With r²SCAN+U, we obtain for triclinic AuCrO4 (P-1) a Λ_50 (r2SCAN+U phonon BTE, 300 K) of 62.1 nm and a 4-phonon to total scattering rate ratio τ_4ph⁻¹/τ_tot⁻¹ for heat-carrying modes (phonon BTE, r2SCAN+U, 300 K) of 4.2 %. With r²SCAN, we obtain for tetragonal NiHf2N2 (I4/mmm) a shear elastic modulus of 152 GPa and a Young's modulus of 382 GPa. With strained cells' levels (r²SCAN, without spin-orbit coupling), we obtain for tetragonal ZnBeO2 (I-42d) a hole deformation potential of 0.4 eV. With HSE06, we obtain for rhombohedral Sr3Sc(BO3)3 (R-3) a theoretical minimum direct band gap of 6.73 eV and a theoretical band-gap energy (incl. SOC) of 6.66 eV. With r²SCAN with the gap of HSE06, with independent particles, we obtain for rhombohedral La7Nb3W4O30 (R3) a maximum principal long-wavelength index of refraction of 2.24 and a single-oscillator energy E_0 of 8.4 eV. Calculations on Rb3Pd4F12 (R-3m) with r²SCAN yield a net spin moment of 0.03 μB/atom. Calculations on trigonal NaAg2Te2 (P-3m1) with r²SCAN yield a smallest eigenvalue of the plasma frequency tensor of 1.89 eV, a plasma frequency anisotropy ω_p,mid/ω_p,max along the principal axes of 1, a solar absorption efficiency of a flat surface of 66 %, a visible light transmission (VLT) at 10 nm film thickness of 92 %, a plasmonic figure of merit −ε′/ε″ at 633 nm of 0.00 and an optical reflectance for 633 nm light of 10 %. With r²SCAN, we obtain for CaZr2Rh3 (P4/mmm) a density of 7.84 g/cm3, a formation energy with respect to competing phases of 1 meV per atom, a cohesive energy (E_coh) of 5.74 eV atom⁻¹ and a D(E_F) of 0.52 per eV per atom. With r²SCAN+rVV10, we obtain for tetragonal Ta5Si3 a density of 13.09 g/cm3, a formation energy with respect to competing phases of 52 meV per atom, a cohesive energy (E_coh) of 7.65 eV atom⁻¹ and a D(E_F) of 0.42 per eV per atom. In experiments on it, the density is 13.06 g/cm³ (X-ray). Calculations on orthorhombic ordered Sn0.75Ge0.25O2 (Immm) with r²SCAN+rVV10 yield a density of 6.82 g/cm3, a formation energy with respect to competing phases of 34 meV per atom and a cohesive energy (E_coh) of 5.01 eV atom⁻¹. Calculations on spinel MnFe2O4 (Fd-3m) with r²SCAN+U, quasi-harmonic to first order yield a c-axis thermal expansion coefficient at 300 K (r2SCAN+U) of 6.4 ppm/K. When MnFe2O4 (Fd-3m) is measured, the linear thermal expansion coefficient is 12.5 10⁻⁶/K (spinel, listed for 800 °C). Calculations on the (0001) surface of rhombohedral Y6TeO12 (R-3) with r²SCAN yield a VBM depth below vacuum of 6.27 eV. Calculations on monoclinic CdZn2O3 (Cc) with r²SCAN's bands fitted to HSE06's (with spin-orbit coupling) yield a HSE06 band gap of the underlying bands, including spin–orbit coupling of 1.73 eV. Calculations on rhombohedral CuSn2Sb3 (R3m) with r²SCAN+rVV10 yield a bulk modulus B of 66 GPa. With PBEsol, we obtain for rhombohedral Mg3In2S6 (R3) an average volume per atom of 24.3 Å³ per atom. Calculations on orthorhombic MnFe14Al (Cmmm) with r²SCAN yield a net spin moment of 2.46 μB/atom. Calculations on rhombohedral AlGeTe (R-3m) with HSE06 yield a theoretical electronic band gap of 1.26 eV. Calculations on monoclinic Bi5Rh2O12 (C2/m) with r²SCAN yield a shear elastic modulus of 52 GPa and a Young's modulus of 139 GPa. Calculations on cubic Li2PdGe (F-43m) with r²SCAN+rVV10 yield an a* − b* of -38. Calculations on rhombohedral Mg2MnSnO6 (R3) with r²SCAN yield a maximum on-site magnetic moment of 2.52 μ_B, a μ_0M of 0.00 T and an E(lowest non-FM order) − E(FM) of -2 meV per magnetic atom. With HSE06, we obtain for monoclinic ordered Ta0.5Nb0.5O2 (C2/m) a net spin moment of 0.00 μB/atom. With r²SCAN, we obtain for the (11-1) surface of Ca2Ge2As3P (C2) a surface energy of 0.56 J/m2. With r²SCAN, we obtain for rhombohedral Ti3VC4 (R-3m) an average volume per atom of 9.8 Å³ per atom. With HSE06, we obtain for Ga2SnO4 (Ama2) a theoretical minimum direct band gap of 4.25 eV, a density of 5.05 g/cm3 and a formation energy with respect to competing phases of 51 meV per atom.